Compound	Space group	System	Functional	Remark	Result
rhombohedral WPtAg	R-3m, #166	-	DFT-r2SCAN	-	volume 16.1 Å³ per atom
rhombohedral LaZrAs2	R-3m, #166	-	DFT-r2SCAN	-	volume 24.3 Å³ per atom
rhombohedral CoZr16Br31	R3m, #160	-	r2SCAN+rVV10	the magnetic order is undecided	magnetic moment 0.04 μB per atom
Ag2MgSiO4	Pc	-	DFT-HSE06	-	theoretical least direct gap 2.64 eV
orthorhombic SnICl	Pmmn, #59	-	rev-vdW-DF2	-	magnetic moment 0.00 μB per atom
orthorhombic AgInZrSe2S2	Imma, #74	-	DFT-r2SCAN	-	magnetic moment 0.00 μB per atom
hexagonal MnPdGe(30-32)	P-62m, #189	-	DFT-r2SCAN	-	work function 4.39 eV
Pd3Pt3Sn2	P63/mmc	-	a learned potential, on a structure that the potential relaxed and DFT didn't	-	volume by a learned potential, on a structure that it relaxed and DFT didn't 15.72 Å³ per atom; formation energy by a learned potential, on a structure that it relaxed and DFT didn't -0.484 eV per atom; energy above rivals by a learned potential, on a structure that it relaxed and DFT didn't 33 meV per atom
trigonal RbTi2N3	P-3m1, #164	-	DFT-r2SCAN	-	formation energy -1.33 eV per atom
tetragonal LiMgSbO4	I-4, #82	-	r2SCAN0	-	formation energy -2.18 eV per atom
beta-Sr2SiO4	P21/c	-	r2SCAN+U, at the ground state's structure	-	estimated depth of Ce³⁺'s 5d level below the conduction band 1.14 eV
scheelite-type YAsO4	I41/a, #88	-	DFT-r2SCAN	-	hole mass in the heaviest direction 8.20 mₑ; holes' distance to the next band at their edge 0.00 eV; holes' least distance to the next band, among the states near their edge 0.00 eV; distance from the holes' edge to the other spin's 0.00 eV
monoclinic HfW3Cl10	C2/m, #12	-	DFT-HSE06	-	theoretical band gap 4.04 eV
rhombohedral Mg13InTe7Se7	R3, #146	-	HSEsol	-	theoretical band gap 0.93 eV
cubic TiWBe2	Fm-3m, #225	-	DFT-PBEsol	-	formation energy 0.10 eV per atom
anti-K2NiF4-type Sr4Sb2O	-	-	DFT-r2SCAN	-	density 4.72 g/cm³; energy above competing phases -72 meV/atom; cohesive energy 3.97 eV/atom
monoclinic Ac4Cu2Te3(10-1)	C2/m, #12	-	DFT-r2SCAN	-	work function 2.84 eV
chalcopyrite CuAlTe2	-	hydrogen interstitial (H_i)	r2SCAN+rVV10	-	change of the cell's net moment with one H atom added 0.00 μB
CuCdSCl	Pmmn	-	DFT-HSE06	-	theoretical least direct gap 1.24 eV; theoretical band gap with spin-orbit coupling 1.24 eV
orthorhombic YWO4	Cmmm, #65	-	r2SCAN+U	-	bulk modulus 195 GPa
tetragonal Ni13Pd4Zn2In5N4	P4/mmm, #123	-	DFT-r2SCAN	-	magnetic moment 0.00 μB per atom
orthorhombic Li3PtCu5Sn3	Cmc21, #36	slab: large	RPBE	-	adsorption energy of H by RPBE -0.35 eV; adsorption energy of S by RPBE -1.49 eV; adsorption energy of H less that of S by RPBE 1.14 eV
cubic Ba2ScWO6	Fm-3m, #225	-	DFT-r2SCAN	-	volume 13.7 Å³ per atom
trigonal Mg6O5(O2)	P-3m1, #164	-	DFT-r2SCAN	-	magnetic moment 0.00 μB per atom